Calculated properties

DFT (PBEsol) predicts that Si on Ru's site at the prismatic ⟨a⟩ edge dislocation in Ru (P63/mmc) (Burgers vector 1/3⟨11-20⟩, line along [0001], glide plane (1-100), one defect per 8.5 Å of line) has a distance from Si to its nearest atom (at the core) of 2.34 Å, a Löwdin charge of Si (at the core) of -0.22 e, a distance of its best site from the core's centre of 0.7 Å and an excess Voronoi volume of its best site in the clean core of 3.6 %.
r2SCAN meta-GGA predicts that silicon replacing germanium at the Shockley partial of 90° character in germanium (Ge) (Fd-3m) (Burgers vector 1/6⟨112⟩, line along ⟨110⟩, glide plane (111), core structure: glide set, with the double-period reconstruction, one defect per 16.1 Å of line) has a distance from Si to its nearest atom (in the bulk, charge 0) of 2.42 Å, a Löwdin charge of Si (in the bulk, charge 0) of 0.13 e and a relaxation volume (in the bulk, charge 0) of -3.3 Å³.